We ran r2SCANh on MgSnO₃ (C2/m, #12) and found that its magnetic moment per atom is 0.00 μ_B/atom.
When CaAl2Se4 (Fd-3m) is calculated with r²SCAN, the magnetic moment per atom is 0.00 μ_B/atom.
When CdZrO₃ (Pnma, #62) is calculated with r²SCAN, the magnetic moment per atom is 0.00 μ_B/atom.
When Zr₃TaMoC₅ (R3m, #160) is calculated with r²SCAN, the magnetic moment per atom is 0.00 μ_B/atom.
When NaVN₂ (I-42d, #122) is calculated with GGA-PBE, the magnetic moment per atom is 0.00 μ_B/atom.
When Cs₄Fe₄O₉ (P-3, #147) is calculated with r2SCAN+rVV10, the magnetic moment per atom is 0.00 μ_B/atom.
We ran GGA-PBEsol on KBaCu₄O₄ (I-4m2, #119) (remark: the magnetic order is undecided) and found that its magnetic moment per atom is 0.10 μ_B/atom.
We ran GGA-PBE on Lu₄Ir₇Ge₄B₂ (I4/mmm, #139) and found that its magnetic moment per atom is 0.00 μ_B/atom.
We ran r²SCAN on TaCoGe (P4/nmm, #129) and found that its magnetic moment per atom is 0.00 μ_B/atom.
We ran r2SCAN+U on KMnO₂ (Pna2₁, #33) and found that its magnetic moment per atom is 0.00 μ_B/atom.
When K₂BiAuO₄ (P-1, #2) is calculated with r²SCAN, the magnetic moment per atom is 0.00 μ_B/atom.
We ran r²SCAN on IrAu₄Zn₅ (P4/mmm, #123) and found that its magnetic moment per atom is 0.00 μ_B/atom.
When BeN2 (P63/m) is calculated with r2SCAN+rVV10, the magnetic moment per atom is 0.00 μ_B/atom.
When Zr3Hg (Pm-3n) is calculated with GGA-PBE, the magnetic moment per atom is 0.00 μ_B/atom.
When VCo₂B₆ (P6/mmm, #191) is calculated with r²SCAN, the magnetic moment per atom is 0.00 μ_B/atom.
When AuCl (Cmcm, #63) is calculated with rev-vdW-DF2, the magnetic moment per atom is 0.00 μ_B/atom.